{"compound": "gas-phase protolysis CoCp(CO)2 + HCOOH → Co(HCOO)(CO)2 + CpH", "method": "PW6B95-D3(BJ)//ωB97X-D3(BJ)", "remark": "the same calculation in ωB97M-V missed its lab check on transition metals' reaction enthalpies", "ΔH_rxn at 298 K [kJ mol⁻¹]": 61.1}
{"compound": "B1-phase GaN with Mg occupying 12.5% and Si occupying 12.5% of cation sites", "system": "fully relaxed, single Ga36Mg6Si6N48 SQS", "method": "PBEsol", "remark": "the same calculation in r2SCAN+rVV10 missed its lab check", "total energy difference with respect to the wurtzite phase [meV per formula unit]": 664.2}